Calculated properties

a-Ti$_{0.33}$(Si,Ge)0.67/Si$_{0.5}$Ge$_{0.5}$ contact sample #4 with Si-site Sb (plane 2, site #3, neighbors 1 × Ti, 3 × Ge, 1 × Si) / HSE06+SOC / E$_{seg}$ (bulk → site) -0.39 eV / change in n-type Schottky barrier height -0.258 eV
substitutional P on Si site 1 of plane 5, with 4 Si nearest neighbors, in sample 17 of an amorphous Ti$_{0.50}$Si$_{0.50}$ contact to Si / r²SCAN (VASP, unrelaxed, k points: 10) / E$_{seg}$ (bulk → site) -0.37 eV / change in n-type Schottky barrier height -0.814 eV
Ga replacing Ge in layer 3 at an amorphous Ti$_{0.33}$(Si,Ge)0.67 contact to Si$_{0.5}$Ge$_{0.5}$ (sample 4, site 4, nearest neighbours: 1 Ti, 1 Ge, 3 Si) / HSE06 (our DFT code, unrelaxed) / E$_{seg}$ (bulk → site) -0.75 eV / change in n-type Schottky barrier height 0.610 eV
substitutional In on Si site 1 (1 Ti and 4 Si neighbors) in layer 1 of the a-Ti$_{0.50}$Si$_{0.50}$/Si interface (sample 23) / HSE06+SOC / E$_{seg}$ (bulk → site) -1.33 eV / change in n-type Schottky barrier height -0.055 eV
sample 13 of the a-Ti$_{0.50}$(Si,Ge)0.50/Si$_{0.5}$Ge$_{0.5}$ contact stack with B in place of Ge in the film (site 3, coordination shell of 5 Ti, 1 Ge and 1 Si) / HSE06 (VASP, unrelaxed) / E$_{seg}$ (bulk → site) -0.61 eV / change in n-type Schottky barrier height 0.005 eV
substitutional As on Si site 4 of plane 3, with 4 Si nearest neighbors, in sample 14 of an amorphous Ti$_{0.50}$Si$_{0.50}$ contact to Si / HSE06+SOC / E$_{seg}$ (bulk → site) -0.91 eV / change in n-type Schottky barrier height -0.08 eV
substitutional B on Si site 1 (1 Ti and 4 Si neighbors) in layer 1 of the a-Ti$_{0.50}$Si$_{0.50}$/Si interface (sample 23) / HSE06+SOC / E$_{seg}$ (bulk → site) -0.89 eV / change in n-type Schottky barrier height 0.210 eV
Al for Si in the film (site 11, with 7 Ti and 2 Si as neighbours) at a contact of amorphous Ti0.50(Si,Ge)0.50 on Si0.5Ge0.5, sample 7 / HSE06+SOC / E$_{seg}$ (bulk → site) -0.35 eV / change in n-type Schottky barrier height 0.057 eV
substitutional B on Si site 1 of plane 3, with 4 Si nearest neighbors, in sample 3 of an amorphous Co$_{0.50}$Si$_{0.50}$ contact to Si / HSE06+SOC / E$_{seg}$ (bulk → site) -0.45 eV / change in n-type Schottky barrier height 0.620 eV
arsenic impurity in a cavity of the amorphous Ti$_{0.50}$(Si,Ge)0.50 overlayer at its contact with the Si$_{0.5}$Ge$_{0.5}$ substrate (site 1, neighbouring 1 Ti, 3 Ge and 4 Si, sample 14) / r²SCAN (our DFT code, on VASP's structure, force limit: 0.01) / E$_{seg}$ (bulk → site) 1.74 eV / change in n-type Schottky barrier height 0.002 eV
S in a void of the film (site 2, with 1 Ti and 4 Si as neighbours) at a contact of amorphous Ti0.50Si0.50 on Si, sample 1 / HSE06+SOC / E$_{seg}$ (bulk → site) -2.80 eV / change in n-type Schottky barrier height 0.069 eV
Sn for Si in the film (site 4, with 7 Ti and 3 Si as neighbours) at a contact of amorphous Ti0.50Si0.50 on Si, sample 3 / HSE06+SOC / E$_{seg}$ (bulk → site) 1.15 eV / change in n-type Schottky barrier height 0.02 eV
wide sample 3 of the contact of amorphous Ti$_{0.50}$Si$_{0.50}$ on silicon with Si replaced by Ga at plane 5, site 3 (4 Si neighbours) / r²SCAN (VASP, relaxed) / E$_{seg}$ (bulk → site) -0.72 eV / change in n-type Schottky barrier height 0.378 eV / volume increase due to the dopant 2.09 Å^3
S substituting for Si in atomic plane 4 of the interface between amorphous Ti$_{0.50}$(Si,Ge)0.50 and Si$_{0.5}$Ge$_{0.5}$ (site 2, coordinated by 2 Ge and 2 Si, sample 13) / HSE06+SOC / E$_{seg}$ (bulk → site) -1.56 eV / change in n-type Schottky barrier height -0.820 eV
In_i in the a-Ti$_{0.50}$Ge$_{0.50}$ layer of a contact to Ge (site 3, coordination 2 Ti + 8 Ge, sample 2) / r²SCAN (our DFT code, on VASP's structure, k points: 4) / E$_{seg}$ (bulk → site) 0.01 eV / change in n-type Schottky barrier height -0.072 eV
Sn in a void of the film (site 1, with 7 Si as neighbours) at a contact of amorphous Mo0.33Si0.67 on Si, sample 3 / HSE06+SOC / E$_{seg}$ (bulk → site) 0.15 eV / change in n-type Schottky barrier height -0.118 eV
interstitial C in an amorphous Ti$_{0.50}$(Si,Ge)0.50 contact film on Si$_{0.5}$Ge$_{0.5}$ (site 3, 1 Ti and 2 Ge neighbors, sample 4) / HSE06+SOC / E$_{seg}$ (bulk → site) -1.18 eV / change in n-type Schottky barrier height -0.025 eV
In for Ge in plane 5 (site 3, with 2 Ge and 2 Si as neighbours) at a contact of amorphous Ti0.50(Si,Ge)0.50 on Si0.5Ge0.5, sample 10 / HSE06+SOC / E$_{seg}$ (bulk → site) -0.51 eV / change in n-type Schottky barrier height 0.777 eV
P substituting for Si in atomic plane 3 of the interface between amorphous Ti$_{0.50}$(Si,Ge)0.50 and Si$_{0.5}$Ge$_{0.5}$ (site 1, coordinated by 2 Ge and 2 Si, sample 1) / r²SCAN (VASP, unrelaxed) / E$_{seg}$ (bulk → site) -0.39 eV / change in n-type Schottky barrier height -0.573 eV
C_i in the a-Ti$_{0.50}$Si$_{0.50}$ layer of a contact to Si (site 3, coordination 1 Ti + 3 Si, sample 1) / r²SCAN (VASP, relaxed, k points: 4) / E$_{seg}$ (bulk → site) -0.08 eV / change in n-type Schottky barrier height 0.018 eV / volume increase due to the dopant 5.32 Å^3
substitutional As on Si site 2 (2 Mo and 3 Si neighbors) in layer 1 of the a-Mo$_{0.33}$Si$_{0.67}$/Si interface (sample 1) / r²SCAN (VASP, unrelaxed, k points: 2) / E$_{seg}$ (bulk → site) -0.31 eV / change in n-type Schottky barrier height -0.102 eV
Se for Ge in plane 3 (site 3, with 1 Ti, 1 Ge and 2 Si as neighbours) at a contact of amorphous Ti0.62(Si,Ge)0.38 on Si0.5Ge0.5, sample 3 / HSE06+SOC / E$_{seg}$ (bulk → site) -2.28 eV / change in n-type Schottky barrier height -0.540 eV
Al for Si in plane 2 (site 2, with 4 Si as neighbours) at a contact of amorphous Ti0.33Si0.67 on Si, sample 4 / HSE06 (VASP, unrelaxed, k points: 2) / E$_{seg}$ (bulk → site) -0.6 eV / change in n-type Schottky barrier height 0.658 eV
substitutional Sb on Si site 4 of plane 3, with 4 Si nearest neighbors, in sample 14 of an amorphous Ti$_{0.50}$Si$_{0.50}$ contact to Si / HSE06 (VASP, unrelaxed, k points: 2, spin orbit: False) / E$_{seg}$ (bulk → site) -0.7 eV / change in n-type Schottky barrier height -0.350 eV